{"compound": "[MoO3(OH)]⁻ + C6H6O = [MoO3(C6H5O)]⁻ + H2O (aqueous)", "system": "ligand, in any protonation state: phenolate", "method": "r2SCAN-D4/SMD//B3LYP-D4 with 12 explicit outer waters", "remark": "not checked against measurements, and ωB97M-V/SMD's mean absolute error on binding constants is 1.8 log units", "log K at 25 °C": -2.0}